the process CrOCl<sub>3</sub>(g) + e⁻ → CrOCl<sub>2</sub>(g) + Cl⁺(g) + 2e⁻ was studied in CCSD(T)//ωB97X-D3(BJ) (remark: not checked against measurements; some of this molecule's thresholds have a large triples correction), where its thermochemical threshold E<sub>th</sub>(0 K) equals 15.26 eV. Within B2GP-PLYP-D3(BJ)//ωB97X-D3(BJ), the gas-phase DEA pathway from SbCl<sub>2</sub>(NCO) to the fragment anion NCO⁻ and its neutral counterpart SbCl<sub>2</sub> (remark: not checked against measurements) is found to have a thermochemical threshold E<sub>th</sub>(0 K) of -0.13 eV. Within CCSD(T)//ωB97X-D3(BJ), the gas-phase dissociative ionization e⁻ + SnMe(OH)3 → SnMe(OH)2⁺ + OH + 2 e⁻ (remark: not checked against measurements) is found to have a thermochemical threshold E<sub>th</sub>(0 K) of 11.24 eV. Within r2SCAN-D4//PBE0-D3(BJ), the gas-phase reaction Si(OMe)3(OiPr) → SiH(OMe)3 + Me2CO (remark: not checked against measurements) is found to have an enthalpy change of the reaction at 298 K of 170.8 kJ mol⁻¹.